We ran ωB97M-V//r2SCAN+rVV10 on (diethylamino)trimethylsilane adsorbed on amorphous HfO2 with 6.7 OH per nm² (1.19 nm² cell) (remark: not checked against measurements; one patch of a glass that a learned potential made) and found that its molecular adsorption energy (negative if bound) is -1.15 eV.